Calculated properties

Formula; Case; Method; Remark; Electron affinity (EA) [eV]
BiSbSeTe2; 2D slab; HSE06@PBE; doubtful; 4.5
tin monoxide (SnO); 2D slab; WC; -; 2.4
ordered BiAsSe0.5Te2.5; 2D slab, on the lattice of Bi2Sb2SeTe5; LDA; doubtful; 4.8
ordered W0.5Mo0.5O3; 2D slab, +2.4% uniaxial strain along a shortest lattice vector, other dimensions held; PBE; doubtful; 7.0
ZrPtS2Se2; sheet, +0.75% biaxial strain in its plane; HSE06@PBE; doubtful; 4.6
ordered W0.5Mo0.5SSe; 2D slab, +0.75% biaxial strain in its plane; optB86b-vdW; -; 4.2
CdSn3O4; 2D slab; r2SCAN; doubtful; 3.5
PbSnO2; 2D slab, +3.2% biaxial strain in its plane; LDA; -; 2.8
BaSb2Te4; 2D slab, on the lattice of PbSb2Te4; PBEsol; -; 4.4
ordered In0.5Ga0.5Te; 2D slab; LDA; -; 4.1
molybdenum trioxide (MoO3); 2D slab, +1% biaxial strain in its plane; PBEsol; -; 6.8
Hf2TiSe6; sheet, +2% uniaxial strain in its plane, at right angles to a shortest lattice vector; r2SCAN; -; 5.2
SnSSe; sheet; PBEsol+D3(BJ); doubtful; 5.5
Bi2ScSbTe6; 2D slab; PBEsol; doubtful; 4.2
Sb2OS2; sheet, +1.2% uniaxial strain in its plane, at right angles to a shortest lattice vector; r2SCAN; -; 3.3
Hf3SnSSe7; 2D slab; PBEsol; -; 5.6